First-principles data

Within DFT (r2SCAN), Rb2CoO3 (Cmcm) is found to have a current spin polarization along the optimal direction of 0.0 %, a maximal altermagnetic spin-splitting energy of 0.00 eV and an avg. altermagnetic splitting ΔE_avg of 0.000 eV.
Within r2SCAN+U, NaGe2VO6 (C2/c) is found to have a current spin polarization along the optimal direction of 0.0 %, a maximal altermagnetic spin-splitting energy of 0.00 eV and an avg. altermagnetic splitting ΔE_avg of 0.000 eV.
Within r2SCAN+U, Fe2Mn3O2F8 (P21, #4) is found to have a current spin polarization along the optimal direction of 0.0 %, a maximal altermagnetic spin-splitting energy of 0.00 eV, an avg. altermagnetic splitting ΔE_avg of 0.000 eV and an energy by which the lowest altermagnetic ordering is favored over its best non-AM competitor of -4.3 meV per magnetic atom.
Within DFT (r2SCAN), MnCsF4 (Pbam, #55) is found to have a current spin polarization along the optimal direction of 0.0 %, a maximal altermagnetic spin-splitting energy of 0.00 eV, an avg. altermagnetic splitting ΔE_avg of 0.000 eV and an energy by which the lowest altermagnetic ordering is favored over its best non-AM competitor of -52.8 meV per magnetic atom.
ZnMnSn2O6 (R3) was studied in r2SCAN+U, where its current spin polarization along the optimal direction equals 0.0 %, its maximal altermagnetic spin-splitting energy equals 0.00 eV and its avg. altermagnetic splitting ΔE_avg equals 0.000 eV.
Within r2SCAN+U, sodium nickel dioxide (C2/c, #15) is found to have a current spin polarization along the optimal direction of 0.0 %, a maximal altermagnetic spin-splitting energy of 0.00 eV, an avg. altermagnetic splitting ΔE_avg of 0.000 eV and an energy by which the lowest altermagnetic ordering is favored over its best non-AM competitor of -1.0 meV per magnetic atom.
NbNiO3F (Cc, #9) was studied in r2SCAN+U, where its current spin polarization along the optimal direction equals 0.0 %, its maximal altermagnetic spin-splitting energy equals 0.00 eV, its avg. altermagnetic splitting ΔE_avg equals 0.000 eV and its energy by which the lowest altermagnetic ordering is favored over its best non-AM competitor equals -2.0 meV per magnetic atom.
CuO (P42/mmc) was studied in r2SCAN+rVV10, where its current spin polarization along the optimal direction equals 0.0 %, its maximal altermagnetic spin-splitting energy equals 0.00 eV, its avg. altermagnetic splitting ΔE_avg equals 0.000 eV and its energy by which the lowest altermagnetic ordering is favored over its best non-AM competitor equals -14.7 meV per magnetic atom.
CrH2 (Pnnm) was studied in DFT (r2SCAN), where its current spin polarization along the optimal direction equals 43 %, its maximal altermagnetic spin-splitting energy equals 1.28 eV, its avg. altermagnetic splitting ΔE_avg equals 0.216 eV and its energy by which the lowest altermagnetic ordering is favored over its best non-AM competitor equals 21.7 meV per magnetic atom.
Within r2SCAN+rVV10, MnKP (P4/nmm, #129) is found to have a current spin polarization along the optimal direction of 0.0 %, a maximal altermagnetic spin-splitting energy of 0.00 eV and an avg. altermagnetic splitting ΔE_avg of 0.000 eV.
Within r2SCAN+U, NiDy2BaO5 (Immm, #71) is found to have a current spin polarization along the optimal direction of 0.0 %, a maximal altermagnetic spin-splitting energy of 0.00 eV and an avg. altermagnetic splitting ΔE_avg of 0.000 eV.
Within DFT (r2SCAN), Mn2Li2OTe2 (P21/m, #11) is found to have a current spin polarization along the optimal direction of 0.0 %, a maximal altermagnetic spin-splitting energy of 0.00 eV, an avg. altermagnetic splitting ΔE_avg of 0.000 eV and an energy by which the lowest altermagnetic ordering is favored over its best non-AM competitor of -15.9 meV per magnetic atom.
Within r2SCAN+U, Fe3SrO4 (Pm-3n, #223) is found to have a current spin polarization along the optimal direction of 0.0 %, a maximal altermagnetic spin-splitting energy of 0.00 eV, an avg. altermagnetic splitting ΔE_avg of 0.000 eV and an energy by which the lowest altermagnetic ordering is favored over its best non-AM competitor of -21.2 meV per magnetic atom.
Within r2SCAN+U+rVV10, Cr2MnI6 (Pnnm, #58) is found to have a current spin polarization along the optimal direction of 0.0 %, a maximal altermagnetic spin-splitting energy of 0.00 eV, an avg. altermagnetic splitting ΔE_avg of 0.000 eV and an energy by which the lowest altermagnetic ordering is favored over its best non-AM competitor of -15.1 meV per magnetic atom.
Pb2CuF6 (Cmce) was studied in DFT (r2SCAN), where its current spin polarization along the optimal direction equals 0.0 %, its maximal altermagnetic spin-splitting energy equals 0.00 eV, its avg. altermagnetic splitting ΔE_avg equals 0.000 eV and its energy by which the lowest altermagnetic ordering is favored over its best non-AM competitor equals -20.4 meV per magnetic atom.
Within DFT (r2SCAN), spinel Cu2GeO4 (I41/amd) is found to have a current spin polarization along the optimal direction of 0.0 %, a maximal altermagnetic spin-splitting energy of 0.00 eV, an avg. altermagnetic splitting ΔE_avg of 0.000 eV and an energy by which the lowest altermagnetic ordering is favored over its best non-AM competitor of -20.3 meV per magnetic atom.